Relaxed structures from a DFT study of atomic Cl adsorbed on Si-terminated TaSi2(10-12) precovered with 7.9 CH3O per nm²

They can include metastable forms and reference structures, such as a clean host or a free molecule. Learned potentials proposed many of the starting structures, and made any amorphous part.

A slab (C12ClH36O12Si60Ta27), relaxed in rev-vdW-DF2 with the first 45 atoms held:
148
Lattice="14.3049 0 0 -4.6427 10.6756 0 0 0 25" pbc="T T F"
Si 10.787 1.638 6
Si 6.519 2.264 6.038
Si -0.298 5.197 6
Si 9.74 5.822 6.038
Si 2.923 8.755 6
Si -1.344 9.381 6.038
Si 13.721 0.529 6.488
Si 2.636 4.087 6.488
Si 5.857 7.646 6.488
Ta 8.317 0.564 6.88
Si 4.068 1.101 6.86
Ta 11.538 4.123 6.88
Si 7.289 4.66 6.86
Ta 0.454 7.681 6.88
Si 10.509 8.218 6.86
Ta 0.257 3.004 7.31
Ta 3.478 6.563 7.31
Ta 6.698 10.121 7.31
Ta 1.67 0.107 7.74
Ta 4.891 3.665 7.74
Ta 8.112 7.224 7.74
Si 9.069 3.049 7.759
Si -2.015 6.607 7.759
Si 1.205 10.166 7.759
Si 12.182 1.921 8.132
Si 1.098 5.48 8.132
Si 4.319 9.038 8.132
Si 6.761 2.045 8.581
Si 2.493 2.671 8.62
Si 9.981 5.604 8.581
Si 5.714 6.229 8.62
Si -1.103 9.162 8.581
Si 8.935 9.788 8.62
Si 9.695 0.936 9.069
Si -1.389 4.494 9.069
Si 1.831 8.053 9.069
Si 0.042 1.508 9.442
Si 3.263 5.067 9.442
Si 6.483 8.625 9.442
Ta 4.291 0.971 9.461
Ta 7.512 4.53 9.461
Ta 10.733 8.088 9.461
Ta 10.536 3.411 9.891
Ta -0.548 6.97 9.891
Ta 2.672 10.528 9.891
Ta 11.93 0.523 10.292
Si 5.042 3.448 10.32
Ta 0.857 4.052 10.267
Si 8.265 7.006 10.302
Ta 4.089 7.63 10.317
Si -2.803 10.579 10.362
Si 11.385 5.897 10.69
Si 0.311 9.445 10.694
Si 8.186 2.303 10.765
Si 2.774 2.477 11.144
Si 12.767 3.076 11.155
Si 5.931 6.008 11.197
Si 1.681 6.598 11.214
Si 9.135 9.582 11.223
Si 4.91 10.219 11.18
Si 8.894 4.975 11.612
Si 5.715 1.368 11.729
Si -2.2 8.493 11.779
Ta 3.503 4.9 12.018
Ta 6.731 8.515 11.971
Ta 0.286 1.423 12.08
Si 10.349 1.921 12.124
Si 2.496 9.058 12.112
Si -0.825 5.483 12.177
Ta 6.628 3.824 12.36
Ta 9.746 7.378 12.388
Ta 3.335 0.302 12.516
Ta 11.059 4.419 12.791
Ta 0.104 7.96 12.818
Si 12.175 0.341 12.865
Si 0.979 4.088 12.854
Si 4.405 7.792 12.903
Ta 8.005 0.887 12.989
Si 7.369 6.259 13.18
Si -3.732 9.886 13.345
Si 4.434 2.766 13.487
Si 0.946 10.285 13.493
O 3.861 6.315 13.65
Si -2.278 6.675 13.675
Si 12.915 2.863 13.756
Si 5.323 9.918 13.794
Si 2.058 2.246 13.859
O 9.772 8.623 14.243
O -2.339 10.046 14.376
Si 8.089 3.595 14.498
O 9.717 4.291 14.584
O 6.613 0.245 14.717
O 8.594 1.984 14.839
Cl 1.018 7.284 14.939
C 3.889 5.958 15.046
O 4.784 3 15.125
H 3.09 5.23 15.209
H 7.982 9.137 15.163
H 4.858 5.5 15.272
O -2.191 7.133 15.286
O 12.948 2.587 15.424
C 8.938 8.654 15.405
O 5.787 9.664 15.419
O 1.844 2.309 15.516
H 10.544 2.069 15.584
H 5.991 7.604 15.625
H 1.003 4.221 15.728
H 3.696 6.849 15.652
H 8.762 7.616 15.719
H -0.156 0.92 15.8
C 10.226 4.797 15.837
H 10.193 5.894 15.815
H 2.957 9.446 15.813
C -2.074 9.951 15.78
H 12.376 0.647 15.934
C 9.541 1.753 15.906
H 11.262 4.45 15.942
H 6.951 5.866 15.906
H -1.03 9.623 15.904
H 4.503 1.126 16.002
C 2.278 10.295 15.974
H 9.556 0.689 16.142
C 13.192 1.368 16.114
O 7.537 3.874 16.062
H -1.103 5.595 16.215
C 5.761 8.505 16.219
H -2.725 9.189 16.22
H 9.445 9.206 16.211
H 2.413 0.257 16.251
C 4.818 2.149 16.252
C 1.505 3.434 16.317
C -1.591 6.558 16.434
H 1.352 9.929 16.441
H 7.39 0.372 16.62
H 5.845 2.13 16.648
C 7.037 5.05 16.646
H 9.628 4.418 16.673
H 4.775 8.373 16.701
H 9.221 2.333 16.782
H 2.416 3.856 16.776
H -0.834 7.247 16.838
H 4.141 2.541 17.031
H 6.517 8.605 17.016
H 0.825 3.106 17.116
H 6.041 4.857 17.079
H 13.237 1.588 17.194
H -2.369 6.4 17.202
H 7.711 5.391 17.455

A slab (C12ClH36O12Si60Ta27), relaxed in rev-vdW-DF2 with the first 45 atoms held:
148
Lattice="14.3049 0 0 -4.6427 10.6756 0 0 0 25" pbc="T T F"
Si 10.787 1.638 6
Si 6.519 2.264 6.038
Si -0.298 5.197 6
Si 9.74 5.822 6.038
Si 2.923 8.755 6
Si -1.344 9.381 6.038
Si 13.721 0.529 6.488
Si 2.636 4.087 6.488
Si 5.857 7.646 6.488
Ta 8.317 0.564 6.88
Si 4.068 1.101 6.86
Ta 11.538 4.123 6.88
Si 7.289 4.66 6.86
Ta 0.454 7.681 6.88
Si 10.509 8.218 6.86
Ta 0.257 3.004 7.31
Ta 3.478 6.563 7.31
Ta 6.698 10.121 7.31
Ta 1.67 0.107 7.74
Ta 4.891 3.665 7.74
Ta 8.112 7.224 7.74
Si 9.069 3.049 7.759
Si -2.015 6.607 7.759
Si 1.205 10.166 7.759
Si 12.182 1.921 8.132
Si 1.098 5.48 8.132
Si 4.319 9.038 8.132
Si 6.761 2.045 8.581
Si 2.493 2.671 8.62
Si 9.981 5.604 8.581
Si 5.714 6.229 8.62
Si -1.103 9.162 8.581
Si 8.935 9.788 8.62
Si 9.695 0.936 9.069
Si -1.389 4.494 9.069
Si 1.831 8.053 9.069
Si 0.042 1.508 9.442
Si 3.263 5.067 9.442
Si 6.483 8.625 9.442
Ta 4.291 0.971 9.461
Ta 7.512 4.53 9.461
Ta 10.733 8.088 9.461
Ta 10.536 3.411 9.891
Ta -0.548 6.97 9.891
Ta 2.672 10.528 9.891
Si 5.043 3.434 10.306
Ta 0.857 4.057 10.292
Ta 4.058 7.63 10.287
Si -2.847 10.548 10.34
Ta 11.947 0.554 10.367
Si 8.301 7.036 10.391
Si 8.116 2.314 10.694
Si 11.385 5.883 10.73
Si 0.324 9.437 10.771
Si 9.188 9.561 11.114
Si 2.695 2.447 11.195
Si 12.783 3.091 11.197
Si 5.939 6.063 11.237
Si 1.688 6.66 11.152
Si 4.905 10.115 11.18
Si 5.699 1.391 11.683
Si 8.935 4.957 11.696
Si -2.179 8.483 11.662
Ta 0.246 1.296 12.046
Si 10.221 1.983 11.995
Ta 3.519 4.976 11.968
Si -0.753 5.506 12.11
Ta 6.738 8.472 12.07
Si 2.51 9.035 12.16
Ta 3.377 0.271 12.348
Ta 6.496 3.852 12.376
Ta 9.835 7.415 12.552
Si 1.199 4.217 12.821
Ta 7.889 0.848 12.903
Ta 11.191 4.41 12.915
Si 4.308 7.435 12.88
Ta 0.07 8.018 12.923
Si 4.149 2.694 13.172
Si 12.182 1.759 13.323
Si 5.938 10.574 13.325
Si 8.714 3.196 13.451
Si 8.564 9.854 13.55
O 0.736 2.779 13.664
Si -2.203 6.927 13.717
Si -3.273 9.77 13.65
Si 2.053 6.424 13.754
Si 7.033 6.915 14.094
O 6.505 5.229 14.221
Si 4.74 0.021 14.514
O 9.33 0.008 14.525
O 8.721 6.759 14.473
O 6.43 0.623 14.624
O 9.722 3.973 14.641
O -2.275 5.4 14.739
O 0.391 9.026 14.875
C 0.903 2.526 15.07
H 1.51 1.623 15.186
H -0.244 5.211 15.218
O 8.256 9.746 15.22
H 5.743 3.666 15.301
O -3.063 10.008 15.326
H 3.669 4.538 15.355
O 2.168 5.988 15.387
H -0.092 2.362 15.507
H 1.384 3.393 15.545
C 6.451 4.49 15.457
H 10.686 2.48 15.748
H 7.442 4.075 15.692
C -1.239 5.053 15.661
H 7.81 1.64 15.755
H 10.286 6.366 15.752
C 9.238 6.671 15.815
C 6.839 1.157 15.901
H 3.572 2.364 15.901
C 10.09 3.395 15.901
H -1.357 3.997 15.942
C 4.868 10.382 15.922
C 3.255 5.325 16.012
H -2.43 8.139 16.006
O 4.261 0.404 16.078
H 12.508 0.922 16.083
Cl 6.286 7.495 16.053
C 0.914 8.533 16.122
H 2.011 8.472 16.064
H 5.864 9.954 16.065
H 4.117 9.64 16.228
H 6.126 1.906 16.258
H 6.114 5.133 16.278
H 4.057 6.041 16.25
H 0.519 7.525 16.288
H 9.139 7.653 16.294
C 8.414 10.655 16.285
H 8.668 5.929 16.39
C -2.771 9.123 16.383
H 14.116 0.22 16.46
H 9.407 0.617 16.527
H 9.184 3.161 16.483
H 10.682 4.134 16.454
C 3.694 1.556 16.644
H -1.332 5.69 16.559
H 6.922 0.358 16.651
H 2.894 4.863 16.947
H 0.6 9.21 16.927
H -3.66 8.965 17.018
H -1.96 9.553 16.991
H 2.704 1.316 17.069
H 7.989 10.192 17.193
H 4.338 1.929 17.464

A slab (C12H36O12Si60Ta27), relaxed in rev-vdW-DF2 with the first 45 atoms held:
147
Lattice="14.3049 0 0 -4.6427 10.6756 0 0 0 25" pbc="T T F"
Si 10.787 1.638 6
Si 6.519 2.264 6.038
Si -0.298 5.197 6
Si 9.74 5.822 6.038
Si 2.923 8.755 6
Si -1.344 9.381 6.038
Si 13.721 0.529 6.488
Si 2.636 4.087 6.488
Si 5.857 7.646 6.488
Ta 8.317 0.564 6.88
Si 4.068 1.101 6.86
Ta 11.538 4.123 6.88
Si 7.289 4.66 6.86
Ta 0.454 7.681 6.88
Si 10.509 8.218 6.86
Ta 0.257 3.004 7.31
Ta 3.478 6.563 7.31
Ta 6.698 10.121 7.31
Ta 1.67 0.107 7.74
Ta 4.891 3.665 7.74
Ta 8.112 7.224 7.74
Si 9.069 3.049 7.759
Si -2.015 6.607 7.759
Si 1.205 10.166 7.759
Si 12.182 1.921 8.132
Si 1.098 5.48 8.132
Si 4.319 9.038 8.132
Si 6.761 2.045 8.581
Si 2.493 2.671 8.62
Si 9.981 5.604 8.581
Si 5.714 6.229 8.62
Si -1.103 9.162 8.581
Si 8.935 9.788 8.62
Si 9.695 0.936 9.069
Si -1.389 4.494 9.069
Si 1.831 8.053 9.069
Si 0.042 1.508 9.442
Si 3.263 5.067 9.442
Si 6.483 8.625 9.442
Ta 4.291 0.971 9.461
Ta 7.512 4.53 9.461
Ta 10.733 8.088 9.461
Ta 10.536 3.411 9.891
Ta -0.548 6.97 9.891
Ta 2.672 10.528 9.891
Si 5.039 3.425 10.315
Ta 0.859 4.056 10.301
Ta 4.057 7.63 10.284
Si -2.846 10.552 10.343
Ta 11.943 0.557 10.36
Si 8.305 7.05 10.352
Si 8.121 2.313 10.693
Si 11.379 5.871 10.736
Si 0.323 9.432 10.773
Si 1.687 6.655 11.148
Si 9.183 9.576 11.12
Si 2.699 2.445 11.21
Si 12.778 3.089 11.199
Si 5.922 6.033 11.208
Si 4.894 10.124 11.164
Si 5.701 1.377 11.678
Si -2.176 8.485 11.657
Si 8.888 4.972 11.767
Si 10.22 1.972 11.992
Ta 3.507 4.969 11.97
Ta 6.739 8.498 12.023
Ta 0.251 1.304 12.051
Si -0.764 5.511 12.105
Si 2.514 9.013 12.167
Ta 3.376 0.266 12.36
Ta 6.499 3.841 12.407
Ta 9.827 7.416 12.542
Si 1.188 4.234 12.839
Ta 7.888 0.818 12.89
Ta 11.168 4.377 12.927
Si 4.35 7.44 12.873
Ta 0.06 8.002 12.921
Si 4.167 2.695 13.194
Si 12.184 1.758 13.309
Si 5.922 10.57 13.322
Si 7.364 6.4 13.354
Si 8.719 3.147 13.482
Si -3.334 9.809 13.636
Si 8.509 9.783 13.573
O 0.73 2.795 13.687
Si 2.071 6.456 13.736
Si -2.215 6.931 13.724
O 6.415 5.213 14.233
O 8.766 6.551 14.384
Si 4.774 0.001 14.517
O 6.491 0.543 14.63
O 4.733 10.623 14.597
O 9.731 3.89 14.682
O -2.326 5.398 14.734
O 0.36 9.003 14.899
C 0.969 2.547 15.083
H 1.641 1.687 15.173
H -0.291 5.236 15.208
O 8.076 9.695 15.231
H 3.68 8.959 15.293
O -3.172 10.072 15.319
H 3.729 4.657 15.439
O 2.245 6.117 15.393
H 1.407 3.444 15.547
H 0.006 2.308 15.558
C 6.518 4.812 15.597
C -1.282 5.012 15.634
H 5.452 8.939 15.598
C 4.553 9.572 15.568
H 7.996 1.268 15.841
H 10.586 2.333 15.797
H -1.365 3.933 15.825
H 5.704 4.103 15.797
H 7.479 4.311 15.786
C 9.029 6.767 15.774
C 6.914 1.117 15.887
H 3.731 2.426 15.878
C 10.068 3.295 15.944
H 4.249 6.298 15.919
H 10.105 6.948 15.873
H 12.359 0.908 16.026
H 6.422 2.088 16.036
C 3.415 5.574 15.971
H -2.366 8.282 16.03
O 4.284 0.424 16.069
H 8.469 7.643 16.135
H 0.284 7.433 16.235
C 0.664 8.46 16.198
H 6.418 5.69 16.255
H 1.753 8.43 16.347
C 8.236 10.637 16.274
H 8.77 5.87 16.351
C -2.869 9.204 16.385
H 13.941 0.185 16.46
H 9.15 3.131 16.531
H 10.718 3.994 16.484
C 3.838 1.628 16.636
H -1.4 5.571 16.58
H 4.391 10.033 16.555
H 6.661 0.445 16.72
H -3.785 8.917 16.932
H 3.212 5.333 17.029
H 0.186 9.084 16.963
H 2.858 1.471 17.119
H -2.183 9.719 17.077
H 7.783 10.218 17.188
H 4.553 1.972 17.407
